## wurtzite SiC
PBE+D3 results
calculated largest spacing between adjacent energy levels near the Fermi level: 2.280 eV
calculated ε(lowest unoccupied) − ε(highest occupied): 2.280 eV
expt.: band gap = 3.2 eV (2H)

## PtPdS4, neutral Pd-on-S antisite (next to 1 Pd and 2 Pt) in a sheet, 36-atom cell
rev-vdW-DF2 results
calculated largest spacing between adjacent energy levels near the Fermi level: 1.103 eV
calculated ε(lowest unoccupied) − ε(highest occupied): 1.103 eV

## rutile HfO2
mBJ results
calculated largest spacing between adjacent energy levels near the Fermi level: 5.800 eV
calculated ε(lowest unoccupied) − ε(highest occupied): 5.800 eV
expt.: HfO2 (amorphous): band gap = 5.7 eV (electron energy loss spectroscopy)

## orthorhombic KSn2Cl5 [Fmmm], Rb dopant on a K site, site fraction 1/4
PBEsol results
calculated largest spacing between adjacent energy levels near the Fermi level: 2.835 eV
calculated ε(lowest unoccupied) − ε(highest occupied): 2.835 eV